Calculated properties

1. polar orthorhombic ZrO2 (space group 29) with cation-site Be at 3.12% and compensating O vacancies on 1.56% of the O sublattice, εxx = εyy = +2% referred to the polar phase's (111) plane, this phase's own lowest-energy orientation, one SQS realization, Zr31BeO63: HSE06 on r²SCAN+rVV10 geometries (remark: not checked against measurements) total energy relative to the ferroelectric orthorhombic (Pca2_1) film -0.2 meV per formula unit
2. MgZn3Se4 (space group P-43m), Pd_{i}, atomically ordered alloy: r2SCAN meta-GGA (remark: this charge state isn't settled) shortest Pd–Zn bond length, q = +2 2.69 Å
3. BP (space group F-43m), Ga on P's site at the B core of the 30° Shockley partial, Burgers vector 1/6⟨112⟩, line along ⟨110⟩, glide plane (111), core structure: glide set, with its core atoms paired along the line, one defect per 12.8 Å of line: r2SCAN meta-GGA dNN(Ga), bulk, q = -1 2.05 Å, q_Löwdin(Ga), bulk, defect charge -1 0.27 e, Hirshfeld moment on the Ga atom in the bulk crystal (q = -1) 0.16 μB
4. m-ZrO2, Ti_{Zr}–Vac_{O}, charge -1, spin 1/2, on the O site with 3 Zr at a mean 2.09 Å, about C1 symmetry, nucleus: Zr with 6 O at 2.04 to 2.29 Å, 3.85 Å from the atom with the most spin: HSE06 hybrid DFT atomic spin population (Voronoi partitioning) -0.113 electrons, s-orbital spin population in the atom's PAW sphere -0.013 electrons, local p-channel spin population (PAW-sphere projection) -0.002 electrons, d-orbital spin population in the atom's PAW sphere -0.061 electrons
5. OH-covered monoclinic HfO2(-111) (2.3 terminal OH nm⁻², 2.3 bridging OH nm⁻²), band of the Hf-O stretch of OH bonded to two Hf (one mode per cell) at the reacting site after the step O-H* + MoOCl4 → O-MoOCl3* + HCl, simulation cell of 1.3 nm²: rev-vdW-DF2 (remark: not checked against measurements; other bonds also changed, which the equation doesn't show; the product may have lower forms; less sure, as it couples to atoms that were held) per-cell infrared absorption intensity for light polarized normal to the surface 15 km/mol
6. gas-phase dissociation Fe(CO)3(thf) → Fe(CO)2(thf) + CO, thf: tetrahydrofuran: ωB97M-V//ωB97X-D3(BJ) (remark: not checked against measurements; spin-contaminated) BDE(0 K) 1.29 eV
7. GaN(10-10), with one NH2 on each top Ga and one H on each top N, after replacing 2.0 NH2 per nm² by Br, reaction NH2(surface) + 1/2 Br2(g) → Br(surface) + 1/2 N2(g) + H2(g), 0.99 nm² cell: rev-vdW-DF2//r²SCAN+rVV10 (remark: not checked against measurements) mean ΔE_rxn from zero up to this coverage -0.73 eV
8. B1 SrO with 2 substitutional Ba on the Sr sublattice per 16-formula-unit supercell, one quasi-random cell, stress-free, space group Fmmm: DFT (PBEsol) (remark: not checked against measurements) computed electronic band gap 2.83 eV